crystal; space group; method; result
K2Ge2O3; I213; the study of doping limits (r²SCAN, against HSE06's band edges); "Fermi-level limit for hole doping, measured upward from the top of the valence band -0.99 eV; n-type dopability limit below the conduction-band minimum (CBM) 0.87 eV"
ordered In0.25Ga0.75N; Pmn21; the study of doping limits (r²SCAN, against HSE06's band edges); "Fermi-level limit for hole doping, measured upward from the top of the valence band 0.07 eV; n-type dopability limit below the conduction-band minimum (CBM) -1.41 eV; larger of the doping-limit offsets E_C − E_lim(n) and E_lim(p) − E_V 0.07 eV"
luzonite-type Ga0.75Al0.25As; -; the study of doping limits (r²SCAN+rVV10, against HSE06's band edges); "Fermi-level limit for hole doping, measured upward from the top of the valence band -0.62 eV; n-type dopability limit below the conduction-band minimum (CBM) -0.16 eV"
BeCsScTe3; Cmcm; the study of doping limits (r²SCAN, against HSE06's band edges); "Fermi-level limit for hole doping, measured upward from the top of the valence band -0.53 eV; n-type dopability limit below the conduction-band minimum (CBM) 0.46 eV"
HfLi2N2; P-3m1; the study of doping limits (r²SCAN, against HSE06's band edges); "Fermi-level limit for hole doping, measured upward from the top of the valence band 0.43 eV; n-type dopability limit below the conduction-band minimum (CBM) 0.24 eV"
Cs2O2Zn; I4/mmm; the study of doping limits (r²SCAN, against HSE06's band edges); "Fermi-level limit for hole doping, measured upward from the top of the valence band 0.56 eV; n-type dopability limit below the conduction-band minimum (CBM) -0.25 eV"
wurtzite-derived MoN4Zn3; -; the study of doping limits (r²SCAN, against HSE06's band edges); "Fermi-level limit for hole doping, measured upward from the top of the valence band 0.96 eV; n-type dopability limit below the conduction-band minimum (CBM) 0.04 eV; larger of the doping-limit offsets E_C − E_lim(n) and E_lim(p) − E_V 0.96 eV"
AsBO3Sr3; P63/mmc; the study of doping limits (r²SCAN, against HSE06's band edges); "Fermi-level limit for hole doping, measured upward from the top of the valence band -0.19 eV; n-type dopability limit below the conduction-band minimum (CBM) -0.10 eV"
CdKP; P4/nmm; the study of doping limits (r²SCAN, against HSE06's band edges); "Fermi-level limit for hole doping, measured upward from the top of the valence band -0.41 eV; n-type dopability limit below the conduction-band minimum (CBM) -0.11 eV"
ordered Mg0.25Cd0.75S; P-43m; the study of doping limits (r²SCAN, against HSE06's band edges); "Fermi-level limit for hole doping, measured upward from the top of the valence band 0.89 eV; n-type dopability limit below the conduction-band minimum (CBM) 0.07 eV; lesser of the p-type doping limit above E_V and the n-type doping limit below E_C 0.07 eV"
B2 rubidium hydride; -; the study of doping limits (r²SCAN, against HSE06's band edges); "Fermi-level limit for hole doping, measured upward from the top of the valence band 1.39 eV; n-type dopability limit below the conduction-band minimum (CBM) 0.83 eV"
monoclinic Cu2S3Si; -; the study of doping limits (r²SCAN, against HSE06's band edges); "Fermi-level limit for hole doping, measured upward from the top of the valence band -0.39 eV; n-type dopability limit below the conduction-band minimum (CBM) 1.24 eV"
Ge2O3Rb2; I213; the study of doping limits (r²SCAN, against HSE06's band edges); "Fermi-level limit for hole doping, measured upward from the top of the valence band -0.77 eV; n-type dopability limit below the conduction-band minimum (CBM) 0.81 eV"
CuGaI4; I-4; the study of doping limits (r²SCAN, against HSE06's band edges); "Fermi-level limit for hole doping, measured upward from the top of the valence band -0.09 eV; n-type dopability limit below the conduction-band minimum (CBM) 1.45 eV"
Cu2O2Zn; I4/mmm; the study of doping limits (r²SCAN, against HSE06's band edges); "Fermi-level limit for hole doping, measured upward from the top of the valence band -0.53 eV; n-type dopability limit below the conduction-band minimum (CBM) 0.55 eV"
Ba2INaO6; Fm-3m; the study of doping limits (r²SCAN+rVV10, against HSE06's band edges); Fermi-level limit for hole doping, measured upward from the top of the valence band 0.65 eV
BaCaSn; Pnma; the study of doping limits (r²SCAN, against HSE06's band edges); "Fermi-level limit for hole doping, measured upward from the top of the valence band -0.73 eV; n-type dopability limit below the conduction-band minimum (CBM) -0.84 eV"
Cs2I4Pt; P4/mmm; the study of doping limits (r²SCAN+rVV10, against HSE06's band edges); "Fermi-level limit for hole doping, measured upward from the top of the valence band 0.47 eV; n-type dopability limit below the conduction-band minimum (CBM) 0.98 eV; lesser of the p-type doping limit above E_V and the n-type doping limit below E_C 0.47 eV"
vacancy-ordered double perovskite cesium hexaiodohafnate; -; the study of doping limits (r²SCAN+rVV10, against HSE06's band edges); "Fermi-level limit for hole doping, measured upward from the top of the valence band -0.11 eV; n-type dopability limit below the conduction-band minimum (CBM) -0.24 eV"
Mg3PN; Pnma; the study of doping limits (r²SCAN, against HSE06's band edges); "Fermi-level limit for hole doping, measured upward from the top of the valence band 0.17 eV; n-type dopability limit below the conduction-band minimum (CBM) -0.08 eV"
wurtzite-derived N4WZn3; -; the study of doping limits (r²SCAN, against HSE06's band edges); "Fermi-level limit for hole doping, measured upward from the top of the valence band 0.92 eV; n-type dopability limit below the conduction-band minimum (CBM) 0.48 eV; larger of the doping-limit offsets E_C − E_lim(n) and E_lim(p) − E_V 0.92 eV"
N4Sr3W; Pbca; the study of doping limits (r²SCAN, against HSE06's band edges); "Fermi-level limit for hole doping, measured upward from the top of the valence band 0.93 eV; n-type dopability limit below the conduction-band minimum (CBM) -0.20 eV; larger of the doping-limit offsets E_C − E_lim(n) and E_lim(p) − E_V 0.93 eV"
copper aluminium disulphide; Pmc21; the study of doping limits (r²SCAN, against HSE06's band edges); "Fermi-level limit for hole doping, measured upward from the top of the valence band -0.34 eV; n-type dopability limit below the conduction-band minimum (CBM) 1.40 eV"
chalcopyrite BeSiAs2; I-42d; the study of doping limits (r²SCAN, against HSE06's band edges); "Fermi-level limit for hole doping, measured upward from the top of the valence band -0.39 eV; n-type dopability limit below the conduction-band minimum (CBM) 0.16 eV"